Computed values

According to r2SCAN+rVV10, the reaction Ru(tmm)(CO)3 → Ru(tmm)(CO)2* + CO* (Ru(tmm)(CO)3 = tricarbonyl(trimethylenemethane)ruthenium) at a full inhibitor layer of isopropanol (bound by iPrOH → C3H7O* + ½ H2; 3.4 per nm²) on clean (111) surface of copper (A = 1.48 nm² per cell) (remark: the inhibitors move aside, over an unknown barrier) has an interatomic distance between the reacting ruthenium and carbon atoms at the transition state of 2.36 angstrom and an interatomic distance between the reacting carbon and copper atoms at the transition state of 1.87 angstrom.

At the transition-state theory on rev-vdW-DF2//r2SCAN+rVV10 level, 1-octanethiol adsorbed on a-HfO₂ (6.7 OH/nm²) (2.39 nm² periodic slab, gas held at 10 Pa) (remark: not checked against measurements; one patch of a glass that a learned potential made) shows a log10 θeq of the intact molecule at 250 °C, neglecting reactions of -4.0.

At the optB88-vdW//r2SCAN+rVV10 level, the reaction O-[C4H11Si]* + MoO2Cl2 → O-MoOCl2(O[C4H11Si])* at a full inhibitor layer of butylsilane (bound by SiH3(nBu) + H* → SiC4H11* + H2; 2.7 per nm²) on a-Al₂O₃ (7.2 OH/nm²) (A = 1.11 nm² per cell) (remark: not checked against measurements; one patch of a glass that a learned potential made; the slab has a lower form) shows a reaction energy before product desorption, relative to the separated reactants of -1.14 eV.

At the transition-state theory on optB88-vdW//r2SCAN+rVV10 level, the reaction [C4H9S]* + Ta(NMe2)5 → NMe2* + [C4H9S]Ta(NMe2)4 (Ta(NMe2)5 = pentakis(dimethylamido)tantalum) at a full inhibitor layer of butanethiol (bound by BuSH → C4H9S* + ½ H2; 6.1 per nm²), less one molecule per cell, on clean (110) surface of tungsten (1.48 nm² periodic slab, gas held at 10 Pa) (remark: not checked against measurements; an inhibitor lifts off the surface, over an unknown barrier; from a constrained structure, not a true saddle; the final products' energy is unknown; the reference layer relaxed to a lower form; with estimated vibrations) shows a log10 of the site-normalized net reaction rate in s⁻¹ at 150 °C, with competing channels neglected of -94.0, a log10 of the site-normalized net reaction rate in s⁻¹ at 250 °C, with competing channels neglected of -77.2 and a log10 of the site-normalized net reaction rate in s⁻¹ at 350 °C, with competing channels neglected of -65.8.